Co4Ir2MoNb [C2, #5], m/n superlattice, m = 2, n = 2 by DFT-r2SCAN → mean bond length at the Mo site for 12-fold coordination 2.634 angstrom, mean bond length at the Nb site for 12-fold coordination 2.654 angstrom
Pd2Pt2Mo [C2/m, #12] by DFT-r2SCAN → mean bond length at the Mo site for 12-fold coordination 2.759 angstrom